Computed values

compound	symmetry	system	theory	remark	CBM depth below vacuum [eV]
magnesium telluride	R-3m	ultrathin sheet, 4 layers thick	LDA	-	3.54
ScTeI	P3m1	ultrathin sheet, 4 layers thick	r²SCAN+rVV10	doubtful	3.62
Sn4GeSSe9	Cm	ultrathin sheet, 1 layer thick	HSE06+D3(BJ)	doubtful	5.25
Ag2SiTe3	Cmc21	(010) surface, 11.4 Å film	WC	-	4.19
MgZn2O3 (11-20) surface	P-3m1	9.0 Å thick film	HSE06	-	3.51
In2Ga2BAs5 (11-20) surface	R3m	8.0 Å thick film	HSE06	-	3.87
InGaAl3P5 (100) surface	Imm2	5.9 Å thick film	HSE06	-	4.85
Ca2CdSb2	Pnma	(100) surface, 10.7 Å film	AM05	-	2.01
NiYb (010) surface	Pnma	5.8 Å thick film	HISS+SOC	-	3.09
ZrSn3S7Se	Pm	ultrathin sheet, 2 layers thick	r²SCAN+D3(BJ)	-	5.82
Bi2Se2Te	R3m	ultrathin sheet, 1 layer thick	HISS	doubtful	4.42
TlCdSbBr6	P312	(11-20) surface, 3.6 Å film	HLE16	-	5.66
europium(II) hydride (001) surface	Pnma	6.9 Å thick film	PBEsol	-	2.10
Fe2P2O7	C2/m	(010) surface, 8.0 Å film	r²SCAN+rVV10	doubtful: the cells may differ in a second way, such as a distortion that only some of them made, so their differences needn't come from the stated change	3.42
GaAl3P3As	-	(11-20)-oriented slab, slab thickness of about 10 Å, indexed in the ordered cell, As atoms nearest the surface replaced with N	HSE06	-	3.49
BaCdOS	P63mc	(11-20) surface, 8.3 Å film	PBEsol	-	2.52
GaAl4PSb4	Imm2	(100) surface, 4.3 Å film	TASK	-	3.18
LiZnCl3	Cmc21	sheet, 3 layers	vdW-DF3-opt2	-	3.60
Tl3ClBr2 (100) surface	Immm	11.5 Å thick film	r2SCAN	-	3.13
AgOF (010) surface	C2/m	4.8 Å thick film	r2SCAN	-	5.51
Cd3O2Cl2 (001) surface	P2_1/c	8.9 Å thick film	r2SCAN	-	4.51
Zr3TiS8	R-3m	sheet, 2 layers	rVV10	-	5.79
AsP	R-3m	ultrathin sheet, 2 layers thick	r²SCAN+D3(BJ)	-	4.45
scandium antimonide (11-20) surface	P6_3/mmc	8.2 Å thick film	mBEEF	-	4.45